Formula, Symmetry, Case, Functional, Remark, Result
Au2Ni3AgIn2, C222, -, DFT (PBEsol), -, average DOS within approximately ±0.2 eV of the Fermi level 0.563 states/eV per atom
YLa2Ag, "P4mm, no. 99", in the MgLa2Y lattice, hybrid DFT (HSE06), -, average DOS within approximately ±0.2 eV of the Fermi level 1.121 states/eV per atom; average Fermi velocity 3.146 10⁵ m/s
Pt3Al, Pm-3m, -, r2SCAN-L, -, average DOS within approximately ±0.2 eV of the Fermi level 0.723 states/eV per atom; average Fermi velocity 3.823 10⁵ m/s
AuPd2Sc, "P4/mmm, no. 123", -, WC, -, average DOS within approximately ±0.2 eV of the Fermi level 0.203 states/eV per atom; average Fermi velocity 3.770 10⁵ m/s
TiS2, "I41/amd, no. 141", -, SOGGA, -, average DOS within approximately ±0.2 eV of the Fermi level 0.278 states/eV per atom
L12 Rh3Ti, -, -1.5% uniaxial deformation along [111], DFT (PBEsol), -, average DOS within approximately ±0.2 eV of the Fermi level 0.896 states/eV per atom; average Fermi velocity 4.146 10⁵ m/s; elastic strain energy 4.572 meV per atom; applied uniaxial stress (σ > 0 for tension) -7.205 GPa
Ta3W2N5, P-6m2, -, hybrid DFT (HSE06), -, average DOS within approximately ±0.2 eV of the Fermi level 0.282 states/eV per atom
Ca2SrSi, "P4/mmm, no. 123", -, OFR2, doubtful, average DOS within approximately ±0.2 eV of the Fermi level 0.804 states/eV per atom
GaW2C, "R3m, no. 160", -, LAK, -, average DOS within approximately ±0.2 eV of the Fermi level 0.577 states/eV per atom; average Fermi velocity 4.516 10⁵ m/s
Pb2SiGe3, "Cm, no. 8", 2 GPa, DFT (LDA), -, average DOS within approximately ±0.2 eV of the Fermi level 0.051 states/eV per atom
MgYAu2, Fm-3m, -, hybrid DFT (HSE06), -, average DOS within approximately ±0.2 eV of the Fermi level 0.505 states/eV per atom; average Fermi velocity 8.334 10⁵ m/s
CuTi3Zr3Se2, "P-62m, no. 189", -, DFT (PBEsol), -, average DOS within approximately ±0.2 eV of the Fermi level 0.552 states/eV per atom; G_VRH 75.81 GPa; polycrystalline Young's modulus (Hill) 193.0 GPa; C11 236.9 GPa; C12 89.17 GPa; C13 102.2 GPa